HSE06 predicts that Ga3PdPt2YCa2 (space group Amm2) (under 3 GPa) has a density of states within about 0.2 eV of the Fermi energy of 0.400 states/eV per atom. r2SCAN predicts that NiPt2Fe (space group P4/mmm) (+0.75% equibiaxial strain in (001)) has a density of states within about 0.2 eV of the Fermi energy of 0.578 states/eV per atom, an average electron speed at the Fermi level of 4.332 10⁵ m/s, a spin polarization near the Fermi level of -54.52 %, a largest local magnetic moment (spin contribution) of 3.503 Bohr magnetons, an E(ε) − E(0) of 1.342 meV/atom and a mean in-plane normal stress in the tension-positive convention of 2.195 GPa. TM predicts that MoTa3Si2 (space group Fmm2) has a density of states within about 0.2 eV of the Fermi energy of 0.773 states/eV per atom. r2SCAN gives B2 RhAl (space group Pm-3m) (+1% biaxial strain in the (110) plane) a density of states within about 0.2 eV of the Fermi energy of 0.278 states/eV per atom, an average electron speed at the Fermi level of 5.632 10⁵ m/s, an E(ε) − E(0) of 3.099 meV/atom and a mean in-plane normal stress in the tension-positive convention of 3.796 GPa.